Computed values

| crystal | symmetry | system | theory | remark | Seebeck coefficient at 300 K (doping 1e+18 per cm³) [μV/K] | Seebeck coefficient at 300 K (doping 1e+19 per cm³) [μV/K] | Seebeck coefficient at 300 K (doping 1e+20 per cm³) [μV/K] | Seebeck coefficient at 300 K (doping 1e+21 per cm³) [μV/K] |
|---|---|---|---|---|---|---|---|---|
| Ba2PdO3 | No. 71 | free holes | r²SCAN with spin–orbit coupling | The undoped crystal's own electrons and holes change the coefficient by 10 μV/K or more up to 10¹⁸ per cm³ at 300 K, up to 10²⁰ at 600 K and up to 10²⁰ at 900 K, and the second set's often at heavier doping and lower temperature too. Those values, of which some even have their sign reversed, hang on the gap, and on giving electrons and holes the same relaxation time. r2SCAN usually makes a gap too narrow. HSE06 gives these bands a gap of 1.70 eV | 353 | 433 | 239 | 62 |